CoFePd<sub>2</sub> (space group Pmmm, orthorhombic) by WC → density of states within about 0.2 eV of the Fermi level 0.968 states/eV per atom, mean Fermi velocity 2.784 10⁵ m/s, spin polarisation near the Fermi level -70.66 %, largest spin moment on one atom 3.008 μB
MoN<sub>2</sub>Nb (space group P-3m1, trigonal) by DFT-PBEsol → density of states within about 0.2 eV of the Fermi level 0.382 states/eV per atom, mean Fermi velocity 6.200 10⁵ m/s